Calculations on Si at the Σ3 (112)[1-10] coherent twin boundary in bcc Mo (dopant on Mo site, 1.37 dopant atoms/nm²) with LAK + Landauer transport (remark: the same calculation in r2SCAN missed its lab check on pure metals' clean boundaries; may not be converged) yield a RA_doped − RA_clean of 0.099 fΩ m², an areal resistance of 0.776 fΩ m², a mean electron reflection probability of 47.2 % and a Landauer conductance per unit area of 0.6086 ×10¹⁵ S/m².